Computed values

r2SCAN meta-GGA predicts that SrCaAg (C2/m, No. 12) has a reflectance (λ = 450 nm) of 46 %, a reflectance (λ = 550 nm) of 72 %, a reflectance (λ = 633 nm) of 77 % and a reflectance (λ = 650 nm) of 77 %. r2SCAN meta-GGA gives Zr2PdSi2 (C2/m) an interband contribution to ε_2 at 0.5 eV of 62, an interband contribution to ε_2 at 0.75 eV of 37, an interband contribution to ε_2 at 1 eV of 27, an interband contribution to ε_2 at 1.25 eV of 27, an interband contribution to ε_2 at 1.5 eV of 25 and an interband contribution to ε_2 at 2 eV of 21.